Computed values

Calculations on an O atom (bonded to 1 Ga and 2 Zn; 2.62 Å from the defect) at interstitial H (charge -1; as H on metal; nearest metals Zn at 1.7 Å, Zn at 1.9 Å, Zn at 2.1 Å, Ga at 2.7 Å and Zn at 2.7 Å) in low-density a-InGaZnO4 model with ρ = 5.53 g·cm⁻³ with HSE06 on r2SCAN geometries (remark: such values missed their lab check; a learned potential made the glass; usually not the lowest form at this charge) yield a quadrupole coupling C_Q of ¹⁷O of 5.25 MHz.